Computed values

HfO2 (space group Pca21), In_Hf center, charge 0, spin 1/2, about C1 symmetry, nucleus: Hf with 7 O at 2.04 to 2.22 Å, 2.04 Å from the atom with the most spin by HSE06 hybrid DFT (remark: a lower, rearranged state exists; the electron may be partly the host's own; the isotropic part lacks core polarization) → smallest-magnitude principal value of the ¹⁷⁷Hf hyperfine tensor -23.5 MHz, ¹⁷⁷Hf A-tensor eigenvalue of intermediate magnitude -25.1 MHz, hafnium-177 hyperfine interaction tensor eigenvalue farthest from zero -26.1 MHz
CH2CNH* → CH2CN* + H* on η2-CuAl(001) (Al/Cu-terminated, axis convention b < c < a) by harmonic transition-state theory on RPBE//rev-vdW-DF2 → log10(k_1/s⁻¹), forward step, T = 200 °C -1.9, log10(k_1/s⁻¹), forward step, T = 300 °C 0.7, log10(k_1/s⁻¹), forward step, T = 400 °C 2.6, log10 of the reverse rate constant in s⁻¹ at 300 °C, per site at unit coverages 0.8, log10 γ at 300 °C, γ = reaction probability per gas-surface collision -0.9
diamond (C), Y_C center, charge +2, spin 3/2, about C3v symmetry, nucleus: C with 3 C at 1.50 Å and 1 Y at 2.05 Å, 3.13 Å from the atom with the most spin by r2SCAN on HSE06 geometries (remark: the ground state is unsure; in a test radical the isotropic part was over 25% off the all-electron value) → ¹³C Fermi contact term a 4.33 MHz, b(¹³C) (where A∥ = a + 2b) 4.31 MHz
bare Co(0001) slab, F atom (bonded to 3 Co of the surface) of the adsorbed product of the step WF6 → WF5* + F*, at a coverage of 1.19/nm² by r2SCAN+rVV10 (remark: the product may have lower forms) → shortest F(adsorbate)–Co(surface) bond length 2.01 Å, longest F–Co bond length to the surface 2.03 Å, height along the surface normal, measured from the adsorbate-free slab's topmost heavy atom 1.4 Å
a-In–Ga–Zn–O with cation ratio In:Ga:Zn = 1:2:1, Ga atom (bonded to 4 O at 1.83 to 1.90 Å), pristine, quenched model 8 by r2SCAN meta-GGA (remark: such values missed their lab check; a learned potential made the glass; the sign means little, as η is near 1) → ⁷¹Ga NMR quadrupolar coupling parameter C_Q -18.3 MHz, quadrupolar asymmetry parameter η_Q 0.90
gaseous GaCl(OEt), name: chloro(ethoxo)gallium by binary-encounter-Bethe (BEB) theory on G0W0 levels//ωB97X-D3(BJ) (remark: this method missed its lab check) → peak value of the total electron ionisation cross-section Q_ion 13.9 Å²
α-Al2O3 (space group R-3c), Si on Al's site next to Zn on Al's site, charge -1, spin 1/2, about C1 symmetry, nucleus: O with 1 Si at 1.74 Å and 3 Al at 1.88 to 2.09 Å, 1.74 Å from the atom with the most spin by DD-PBE0 on HSE06 geometries (remark: this charge is never the stable one; the sign means little, as η is near 1) → oxygen-17 quadrupole coupling constant (QCC) -2.89 MHz
amorphous In-Ga oxide (In:Ga = 2:1), O atom (neighbours In at 2.07 Å (which has 7 O), In at 2.20 Å (6 O), In at 2.22 Å (6 O), In at 2.44 Å (6 O)), defect-free, quenched sample 8, 1 eV broadening, energy scale calibrated to ZnO's measured peak by r2SCAN with a full core hole (remark: such values missed their lab check; a learned potential made the glass) → E_onset (O K-edge, σ = 0.25 Mb) 531.18 eV, centroid energy of the O K-edge absorption spectrum between 528 and 548 eV 538.37 eV, E_peak (O K-edge XAS, peak 1 of 3) 532.8 eV, position of the 2nd of 3 oxygen K-edge absorption peaks 537.2 eV, energy of the 3rd of 3 absorption maxima at the oxygen K edge 539.4 eV
short-circuited TaN(111)/Pca2_1-Hf0.5Zr0.5O2(001)/TaN(111) heterostructure with each electrode terminated by its Ta plane, 8 cation planes thick, ordered alloy, rock-salt TaN strained to fit the film, abrupt single-domain model, polarization counted from cubic fluorite, with 1/2 O removed and 1/2 F added for each outermost cation at its top interface, polarized toward the top interface, planes counted from the interface that the polarization points away from by r2SCAN+rVV10 (remark: not checked against measurements; an electrode reconstructed) → cation ⟨q_Bader⟩ in cation layer 7 2.66 e, cation ⟨q_Bader⟩ in cation layer 8 2.09 e
bare Al(111) slab, C atom (bonded to H and 2 O, and to Al of the surface) of intact adsorbed HCOOH, at a coverage of 0.91/nm² by RPBE ΔSCF on r2SCAN+rVV10 geometries (remark: its lab check passed, but had no case like this) → C 1s core-level binding energy relative to E_F (calibrated against one experimental peak) 286.36 eV
a-In–Ga–Zn–O with cation ratio In:Ga:Zn = 2:3:1, In atom (bonded to 6 O; to 5 O without the defect; 3.71 Å from the defect) at interstitial H (charge -1; as a hydroxyl; nearest metals Ga at 2.1 Å, Ga at 2.3 Å, In at 2.4 Å, Zn at 2.7 Å and Zn at 3.2 Å) by LAK on r2SCAN geometries (remark: such values missed their lab check, which had only other elements; a learned potential made the glass; the structure isn't a minimum in HSE06; metals trap two of the electrons, and in HSE06 such forms are almost never as stable as charge +1; the sign means little, as η is near 1) → ¹¹⁵In quadrupolar coupling constant C_Q -232 MHz
gas-phase dissociation LaH(NMe2)2 → LaH(NMe2) + NMe2 by B2GP-PLYP-D3(BJ)//ωB97X-D3(BJ) (remark: not checked against measurements) → bond dissociation energy (BDE) at 0 K 3.61 eV